First-principles data

At the DFT-r2SCAN level, Be4Si3CN8 (space group C2) (-1.2% uniaxial strain parallel to [001]) shows a strain-induced change in total energy of 1.893 meV/atom and a uniaxial stress (tension positive) of -6.313 GPa.
According to GFN1-xTB (tight binding), Al3PAs2 (space group I-4m2) (under biaxial strain of +1.6% in the (110) plane) has a strain-induced change in total energy of 2.816 meV/atom and an average in-plane stress (σxx + σyy)/2 (tensile > 0) of 1.277 GPa.